First-principles data

W2Nb (0001) (space group P-3m1, #164), 11.0 Å slab by PBEsol → γ_surf 3.3 J/m^2
GaInYLa (110) (space group P4mm, #99), 13.0 Å slab by optPBE-vdW (remark: doubtful: it includes the strain energy of another functional's geometry) → γ_surf 1.0 J/m^2